{"compound": "Hf4CuP(101) surface", "space_group": "P4/mcc", "system": "d_slab = 8.1 Å", "method": "optB86b-vdW", "remark": "doubtful: it includes the strain energy of another functional's geometry", "E_surf [J m-2]": 2.10}
{"compound": "Zn6Se5Te", "space_group": "P31m", "system": "neutral zinc vacancy (site 2 of 3), 36 atoms per supercell", "method": "DFT-LDA", "theoretical largest energy gap near the Fermi level [eV]": 1.111, "theoretical highest occupied to lowest unoccupied eigenvalue gap [eV]": 0.000}
{"compound": "Fe3Co2Ni7", "space_group": "C2", "system": "(001) surface, 6.0 Å film", "method": "GGA-PBEsol", "magnetic moment [μ_B/atom]": 1.39}
{"compound": "In4Ga3P6As", "space_group": "R3m", "system": "B substituting for Ga (site 1 of 3), 1 in 9", "method": "HSE", "theoretical largest energy gap near the Fermi level [eV]": 0.760, "theoretical highest occupied to lowest unoccupied eigenvalue gap [eV]": 0.760}
{"compound": "gurimite (barium orthovanadate)", "system": "arsenic dopant on an oxygen site (5-fold site), substitution level 1/16", "method": "r²SCAN+D3(BJ)", "total magnetic moment per cell [μ_B]": 1, "largest local magnetic moment (spin contribution) [μ_B]": 0.370}
{"compound": "HfSn3S2Se6", "space_group": "Pm", "system": "chlorine dopant on a sulfur site (next to 3 Sn), substitution level 1/8", "method": "PET-OMat-S+D3(BJ) (machine-learned potential)", "energy of substitution [eV]": -1.05}
{"compound": "Co3Ni3Cu", "space_group": "P63/m", "system": "(10-10) surface, 11.3 Å film", "method": "GGA-PBEsol", "work function Φ [eV]": 4.70}
{"compound": "Mn2Ag2AlS6", "system": "slab cut parallel to the (010) plane, thickness ≈ 10 Å, indices referred to the ordered cell", "method": "GGA-PBEsol", "magnetic moment [μ_B/atom]": 0.56}
{"compound": "Cd2HgZnS4", "space_group": "P1", "system": "neutral sulfur vacancy (next to 1 Cd, 2 Hg and 1 Zn), 32 atoms per supercell, pure elements as reference", "method": "SevenNet-l3i5 (machine-learned potential)", "defect formation energy [eV]": 1.80}
{"compound": "TiTaGe", "space_group": "P31m", "method": "AM05", "mean density of states in a window of roughly ±0.4 eV centred on EF [states/eV per atom]": 0.793}
{"compound": "FrLuS2", "system": "slab cut parallel to the (11-20) plane, thickness ≈ 8 Å, indices referred to the ordered cell", "method": "GGA-PBEsol", "ionization energy [eV]": 4.19}
{"compound": "NiGe4(101) surface", "space_group": "P4/nbm", "system": "d_slab = 7.6 Å", "method": "HSE", "remark": "doubtful", "mean density of states in a window of roughly ±0.2 eV centred on EF [states/eV per atom]": 0.225}
{"compound": "Co3Si2Ge2", "space_group": "Cm", "method": "DFT-LDA", "mean density of states in a window of roughly ±0.4 eV centred on EF [states/eV per atom]": 0.783}
{"compound": "Nb2ZnAl3", "space_group": "P63/mmc", "system": "(10-10) surface, 13.3 Å film", "method": "optB88-vdW", "remark": "doubtful: it includes the strain energy of another functional's geometry", "E_surf [J m-2]": 1.89}
{"compound": "IrAsSe", "space_group": "P2_13", "method": "HLE16", "theoretical bandgap energy [eV]": 1.04}
{"compound": "Ti3CrCN3", "space_group": "R3m", "method": "GGA-PBEsol", "lattice parameter a [Å]": 2.986, "c-axis length [Å]": 28.63}